Calculated properties

CaRh$_3$Sn$_2$ (#191)
functional: MS1
ΔE$_f$: -0.60 eV/atom

Fe$_2$Ga$_3$ (#164)
functional: HSE06
remark: doubtful: it includes the strain energy of another functional's geometry
ΔE$_f$: -0.04 eV/atom

Rb$_2$CdGeSe$_4$ (#5)
functional: HSE06
ΔE$_f$: -0.85 eV/atom

Mg$_2$HfAu$_2$Ga$_2$ (#166)
functional: SCAN+rVV10
ΔE$_f$: -0.61 eV/atom

Sn3GeSi10 (R3m)
functional: SCAN+rVV10
ΔE$_f$: 0.13 eV/atom

Mg$_2$ZrSnO$_6$ (#146)
functional: LDA
remark: doubtful: it includes the strain energy of another functional's geometry
ΔE$_f$: -2.95 eV/atom

Hf$_2$Pd$_3$Si$_4$ (#164)
functional: N12
ΔE$_f$: -0.31 eV/atom

CrIr$_7$ (#225)
functional: PET-OMat-S (machine-learned potential)
ΔE$_f$: -0.10 eV/atom

BaAu4Bi4 (I4/m)
functional: HSE06
ΔE$_f$: -0.24 eV/atom

Hf3S5Te (P3m1)
functional: optB88-vdW
remark: doubtful: it includes the strain energy of another functional's geometry
ΔE$_f$: -1.70 eV/atom

Sn$_3$Sb$_2$Se$_6$ (#162)
functional: PBEsol
ΔE$_f$: -0.29 eV/atom

Zr$_6$IrSb$_2$ (#189)
functional: MACE-MPA-0 (machine-learned potential)
ΔE$_f$: -0.69 eV/atom